Q: What does r2SCAN+D4 give for C4H9AsO4S (Pc)?
A: The orientationally averaged effective hole mass (harmonic average) is 1.692 m_0.

Q: What does DFT-LDA give for NpSbTe (P4/nmm)?
A: The magnetic moment is 1.22 μB per atom.